DFT results

one He atom on free-standing monolayer h-BN with a 16-atom hole (four rings, fused as in pyrene) whose 10 rim atoms each carry one H, inequivalent top and bottom sides of the relaxed defect, top assigned to one of them by convention by r2SCAN+rVV10 (remark: r2SCAN+rVV10 missed its lab check on the few such cases measured) => signed depth of the upper-side physisorption well (negative if bound) -0.014 eV
GaP(110) (clean surface), reaction P2(g) → P2* (adsorption of a growth species), cell area 1.25 nm² by r2SCAN+rVV10 (remark: not checked against measurements) => adsorption energy, negative when bound -1.25 eV
atomic P on the Si-terminated ZrSi2(021) surface, axes c < a < b, 1.6 P atoms/nm², most stable site by rev-vdW-DF2 (remark: this method missed its lab check on pure metals) => P chemisorption energy (gas ref. PH3 − 3/2 H2, exothermic negative) -1.49 eV
atomic F on the Si-terminated hexagonal MoSi2(10-11) surface, F coverage 1.4 atoms/nm², lowest-energy site by r2SCAN+rVV10 on rescaled rev-vdW-DF2 geometries (remark: the same calculation in rev-vdW-DF2 missed its lab check on pure metals) => ΔE_ads(F) referenced to HF(g) − ½ H2(g), exothermic negative -1.34 eV
one O2 molecule on free-standing pristine monolayer InSe by RPBE-D3(0) on r2SCAN+rVV10 geometries (remark: r2SCAN+rVV10 missed its lab check on the few such cases measured; the molecule can also react with the sheet) => physisorption energy E_phys (negative if exothermic) -0.073 eV
single Ar atom on free-standing single-layer 1H-WSe2 with a monovacancy in the upper Se plane by r2SCAN+rVV10 (remark: r2SCAN+rVV10 missed its lab check on the few such cases measured) => signed depth of the upper-side physisorption well (negative if bound) -0.091 eV
atomic N on the stepped Rh(211) surface, 1.4 N atoms/nm², most stable site by r2SCAN+rVV10 on rescaled rev-vdW-DF2 geometries (remark: the same calculation in rev-vdW-DF2 missed its lab check on pure metals; the slab may have a lower magnetic state) => N chemisorption energy (gas ref. NH3 − 3/2 H2, exothermic negative) 0.13 eV
system of one Ne atom and a single unsupported 1H-MoTe2 sheet without defects by RPBE-D3(0) on r2SCAN+rVV10 geometries (remark: r2SCAN+rVV10 missed its lab check on the few such cases measured) => physisorption energy E_phys (negative if exothermic) -0.046 eV, ΔE (in-pore well, vs. free gas) 5.41 eV
hydrogen-covered AlN(000-1), reaction AlCH3(g) → AlCH3* (adsorption of a growth species), H on three of every four top atoms, 1.00 nm² cell by rev-vdW-DF2//r2SCAN+rVV10 (remark: not checked against measurements; includes a rearrangement of the surface) => adsorption energy, negative when bound -1.50 eV
isolated H2 molecule on a perfect, unsupported 1H-MoTe2 monolayer by RPBE-D3(0) on r2SCAN+rVV10 geometries (remark: r2SCAN+rVV10 missed its lab check on the few such cases measured) => physisorption energy E_phys (negative if exothermic) -0.062 eV